Computed values

AcVO3 [Imma] by r2SCAN+U shifted to the HSE06 gap → RI at 589 nm (along a) 2.50, n (E ∥ b, λ = 589 nm) 2.19, refractive index nc at 589 nm 2.56
Bi1 Rb1 S1 Se1 [R3m] by r2SCAN+rVV10 shifted to the HSE06 gap → ordinary refractive index at 589 nm 3.37, refractive index nc at 589 nm 2.91
Co1 Cr3 O12 Y4 [P-1] by r2SCAN+U shifted to the HSE06 gap → index of refraction at 589 nm almost perpendicular to the ab-plane 2.20, refractive index for 589 nm light polarised at an angle of 9° to the a-axis 2.22, n (E ∥ b, λ = 589 nm) 2.24
As1 Cs1 S4 Sr1 [P21/m] by r2SCAN+rVV10 shifted to the HSE06 gap → n at 589 nm along the indicatrix axis 47° from the crystallographic c axis 2.10, n (E ∥ b, λ = 589 nm) 2.16, refractive index for 589 nm light polarised at an angle of 28° to the a-axis 2.17
NaAlVF6 [P-31c] by r2SCAN+U shifted to the HSE06 gap → ordinary refractive index at 589 nm 1.42, refractive index nc at 589 nm 1.41
Rb2GeO2Se [C2/m] by r2SCAN+rVV10 shifted to the HSE06 gap → n (E ∥ b, λ = 589 nm) 1.74, index of refraction at 589 nm almost perpendicular to the ab-plane 1.80, refractive index for 589 nm light polarised at an angle of 9° to the a-axis 1.96
As1 Li1 [P21/c] by r2SCAN shifted to the HSE06 gap → index of refraction at 589 nm almost perpendicular to the ab-plane 3.90, n (E ∥ b, λ = 589 nm) 4.15, refractive index for 589 nm light polarised at an angle of 9° to the a-axis 4.48
Mg3Hg2Se5 [I-4m2] by r2SCAN+rVV10 shifted to the HSE06 gap → ordinary refractive index at 589 nm 2.63, refractive index nc at 589 nm 2.76
LiAl(CN2)2 [Pbcn] by r2SCAN shifted to the HSE06 gap → RI at 589 nm (along a) 2.45, n (E ∥ b, λ = 589 nm) 1.69, refractive index nc at 589 nm 1.68
Ga1 O1 P1 Se3 [P1] by r2SCAN shifted to the HSE06 gap → n at 589 nm along the indicatrix axis 43° from the crystallographic c axis 2.25, refractive index for 589 nm light polarised at an angle of 48° to the a-axis 2.54, refractive index at 589 nm for light polarized at 38° to b 2.60
Bi1 Cl1 Mo1 O4 [C2/m] by r2SCAN shifted to the HSE06 gap + SOC → n (E ∥ b, λ = 589 nm) 2.13, refractive index nc at 589 nm 2.20, refractive index at 589 nm normal to the bc plane 2.29
BeIn2Cl4 [I-42m] by r2SCAN+rVV10 shifted to the HSE06 gap → ordinary refractive index at 589 nm 2.24, refractive index nc at 589 nm 1.91
La10 S19 [P42/n] by r2SCAN shifted to the HSE06 gap → ordinary refractive index at 589 nm 3.01, refractive index nc at 589 nm 2.77
melilite-type Ba2MgGe2O7 by r2SCAN shifted to the HSE06 gap → ordinary refractive index at 589 nm 1.72, refractive index nc at 589 nm 1.76
Br1 Cl1 O2 Rb6 [Cmmm] by r2SCAN+rVV10 shifted to the HSE06 gap → RI at 589 nm (along a) 1.72, n (E ∥ b, λ = 589 nm) 1.74, refractive index nc at 589 nm 1.72
Ac1 Co1 O6 Rh1 [P312] by r2SCAN+U shifted to the HSE06 gap → ordinary refractive index at 589 nm 1.47, refractive index nc at 589 nm 0.94
Cr2 Cs3 H1 O8 [C2/m] by r2SCAN shifted to the HSE06 gap → n at 589 nm along the indicatrix axis 35° from the crystallographic c axis 1.83, n (E ∥ b, λ = 589 nm) 1.91, refractive index for 589 nm light polarised at an angle of 13° to the a-axis 1.95
C22H14O3 [P-1] by r2SCAN+rVV10 shifted to the HSE06 gap → n at 589 nm along the indicatrix axis 12° from the crystallographic c axis 1.81, refractive index for 589 nm light polarised at an angle of 39° to the a-axis 1.92, refractive index at 589 nm for light polarized at 23° to b 2.04
CaCoF5 [C2/c] by r2SCAN+U shifted to the HSE06 gap → refractive index nc at 589 nm 1.48, n (E ∥ b, λ = 589 nm) 1.49, refractive index at 589 nm normal to the bc plane 1.59
Cd1 Se1 Te4 Zn4 [Imm2] by r2SCAN+rVV10 shifted to the HSE06 gap → RI at 589 nm (along a) 3.03, n (E ∥ b, λ = 589 nm) 3.02, refractive index nc at 589 nm 3.05
C4H6N4O7 [P-1] by r2SCAN+rVV10 shifted to the HSE06 gap → refractive index for 589 nm light polarised at an angle of 23° to the a-axis 1.60, refractive index at 589 nm for light polarized at 30° to b 1.77, n at 589 nm along the indicatrix axis 41° from the crystallographic c axis 1.86
Br1 Cl1 F1 U1 [R3m] by r2SCAN+rVV10 shifted to the HSE06 gap → ordinary refractive index at 589 nm 1.99, refractive index nc at 589 nm 1.90
K2 Nd2 S6 U1 [C2/m] by r2SCAN+rVV10 shifted to the HSE06 gap → index of refraction at 589 nm for light polarized perpendicular to the ab-plane 2.01, refractive index for 589 nm light polarised at an angle of 6° to the a-axis 2.20, refractive index at 589 nm for light polarized at 6° to b 2.21
CuC4N2H4Cl2 [C2/m] by r2SCAN+rVV10 shifted to the HSE06 gap → n at 589 nm along the indicatrix axis 4° from the crystallographic c axis 1.79, n (E ∥ b, λ = 589 nm) 2.02, n (λ = 589 nm, E nearly ⊥ bc) 2.04